Computed values

LaCePt2In6 (Amm2) by GGA-PBEsol -> mean nearest-neighbour (NN) distance of cerium for a coordination number of 12 3.416 Å